DFT results

r²SCAN+rVV10 gives RuO4 adsorbed on monoclinic HfO2(-111) chlorinated to 2.3 Cl/nm² at terminal sites and 6.9 Cl/nm² at bridging sites (1.31 nm² cell) (remark: includes the strain of a crowded layer) a shortest distance from the molecule's Ru to the surface's Cl of 3.58 Å and a sum of the Bader net atomic charges over the adsorbed molecule of -0.02 e.